Si substituting for Mo at the asymmetric 60° grain boundary (-9 3 4)/(-5 -1 20) in C11b MoSi2, lowest arrangement found, 3.32 antisite atoms per nm² by RPBE (remark: not checked against measurements; a lower structure may exist) -> mean energy change per antisite atom on segregation from a substitutional site in bulk MoSi2 (negative if bound) -3.35 eV